Calculated properties

Calculations on SrBi3CuS6 [Pmc21] (at a temperature of 300 K) with r2SCAN yield a median speed of heat-carrying phonons along the lowest-κ direction of 1.4 km s⁻¹ and a median relaxation time of heat-carrying phonons along the lowest-κ direction of 21 ps. With r2SCAN, we obtain for Hf2N2Se [P63/mmc] (at a temperature of 300 K) a median speed of the phonons responsible for heat conduction along the easiest heat-flow direction of 1.7 km s⁻¹ and a median heat-carrier lifetime in the most thermally conductive direction of 17 ps.